First-principles data

V_N–2F complex near the interface of Si3N4 on the polar Al0.25Ga0.75N faces, depth 1.4 Å in Al0.25Ga0.75N from interface 1 between metal-polar (0001) Al0.25Ga0.75N and Si3N4 by r²SCAN (remark: one site in one model; not checked against measurements) → binding energy (positive if bound) relative to 2 separate atoms of interstitial F 6.0 Å into the Al0.25Ga0.75N (Fermi level at the VBM of Al0.25Ga0.75N) 8.83 eV, binding energy (positive if bound) relative to 2 separate atoms of interstitial F 6.0 Å into the Al0.25Ga0.75N (Fermi level at mid-gap of Al0.25Ga0.75N) 6.10 eV, binding energy (positive if bound) relative to 2 separate atoms of interstitial F 6.0 Å into the Al0.25Ga0.75N (Fermi level at the CBM of Al0.25Ga0.75N) 3.66 eV